{"compound": "ScRhO3", "space_group": "R3c", "method": "r²SCAN+rVV10", "electron mass in the lightest direction [mₑ]": 2.75, "electron mass in the heaviest direction [mₑ]": 2.99, "electrons' distance to the next band at their edge [eV]": 0.79, "electrons' least distance to the next band, among the states near their edge [eV]": 0.16, "distance from the electrons' edge to the other spin's [eV]": 0.00, "hole mass in the lightest direction [mₑ]": 4.06}
{"compound": "GaAlSi2As2", "space_group": "P63mc", "method": "r²SCAN+rVV10", "electron mass in the lightest direction [mₑ]": 0.28, "electron mass in the heaviest direction [mₑ]": 0.87, "electrons' distance to the next band at their edge [eV]": 0.18, "electrons' least distance to the next band, among the states near their edge [eV]": 0.00, "distance from the electrons' edge to the other spin's [eV]": 0.00, "hole mass in the lightest direction [mₑ]": 0.52}
{"compound": "NiHf3Se6", "space_group": "P63cm", "method": "r²SCAN+rVV10", "electron mass in the lightest direction [mₑ]": 0.70, "electron mass in the heaviest direction [mₑ]": 0.96, "electrons' distance to the next band at their edge [eV]": 0.22, "electrons' least distance to the next band, among the states near their edge [eV]": 0.08, "distance from the electrons' edge to the other spin's [eV]": 0.00, "hole mass in the lightest direction [mₑ]": 0.27}
{"compound": "ZnSnO2 (zinc tin oxide)", "space_group": "Cmc21, #36", "method": "r²SCAN+rVV10", "electron mass in the lightest direction [mₑ]": 0.31, "electron mass in the heaviest direction [mₑ]": 0.89, "electrons' distance to the next band at their edge [eV]": 1.89, "electrons' least distance to the next band, among the states near their edge [eV]": 1.63, "distance from the electrons' edge to the other spin's [eV]": 0.00, "hole mass in the lightest direction [mₑ]": 0.75}